Simulation summary

formula, space group, case, experimental value, method, remark, result
Bi2Ga2Fr2O, C2/m, -, -, DFT-PBEsol, -, polycrystalline shear modulus in the Voigt-Reuss-Hill approximation 12.86 GPa; VRH Young's modulus 32.30 GPa; Poisson's ratio (Hill) 0.256; longitudinal wave speed c_L in a polycrystal 2.283 km/s; transverse sound velocity v_t of the polycrystalline aggregate 1.308 km/s; Debye characteristic temperature from elastic data 136.0 K
monocalcium gallate (CaGa2O4), Fd-3m, -, "CaGa2O4 (phase not stated): refractive index 1.751 (at 589 nm, least principal value)", DFT-PBEsol, -, "lowest q = 0 optical phonon frequency ν_opt (minus sign if imaginary) 138.6 cm^-1; mean high-frequency relative permittivity 3.979; lattice thermal conductivity (κ_xx + κ_yy + κ_zz)/3 at 300 K 6.935 W m-1 K-1; mean phonon thermal conductivity κ_ph at 300 K, excluding phonon-isotope scattering 6.958 W m-1 K-1; directionally averaged long-wavelength refractive index 1.995; birefringence (n_e − n_o) 0.000"
VTiSi, P4/nmm, +1% uniaxial strain along [100], -, N12, -, average DOS within approximately ±0.2 eV of the Fermi level 0.544 states/eV per atom; ΔE vs. the undeformed cell -0.001 meV per atom; uniaxial normal stress (compression negative) 0.010 GPa
Ag2CuSr3As3, R32, -3% biaxial strain in the (10-10) plane, -, PET-OMAD-S (machine-learned potential), -, volume per atom 22.6 Å³/atom
GaTa2Ge, R3m, -, -, DFT-PBEsol, -, lowest q = 0 optical phonon frequency ν_opt (minus sign if imaginary) 48.40 cm^-1
Ga3AlAs2Sb2, Pmm2, on the lattice of Ga3AlP2Sb2, -, MACE-MPA-0 (machine-learned potential), without LO-TO splitting, highest phonon wavenumber at q = 0 (without LO–TO splitting) 346 cm^-1
Rh3PtSr2, R-3m, -, -, MACE-MPA-0 (machine-learned potential), -, lowest q = 0 optical phonon frequency ν_opt (minus sign if imaginary) 95.04 cm^-1
Ba3HfZrSnO9, P3m1, -, -, DFT-r2SCAN, -, lowest q = 0 optical phonon frequency ν_opt (minus sign if imaginary) 94.01 cm^-1; mean high-frequency relative permittivity 4.302; directionally averaged long-wavelength refractive index 2.074; birefringence (n_e − n_o) -0.002
InYKCsCl6, R3, -, -, DFT-r2SCAN, -, calculated smallest direct gap 3.782 eV
CaBaSbH, P-6m2, -, -, DFT-HSE06, -, volume per atom 28.6 Å³/atom
Al3PdIr2Zr3, P-62m, -, -, DFT-PBEsol, -, compression modulus 167 GPa
GeHfO4, Cmmm, -, -, DFT-PBEsol, -, calculated smallest direct gap 1.612 eV
LiYPdGe, F-43m, -, -, DFT-r2SCAN, -, m_e* 0.37 m_e
Cd2Si2PSb3, C2, -, -, PBEsol0+SOC, -, Debye characteristic temperature from elastic data 271.4 K
CuCo2W, I4/mmm, -, -, DFT-HSE06, "doubtful: a missing or small moment may come from starting with too little spin, or none", volume per atom 11.6 Å³/atom
TiCu3, Pmmn, "-1.5% uniaxial strain along [100], other dimensions held", -, DFT (LDA), -, calculated E_gap 0.00 eV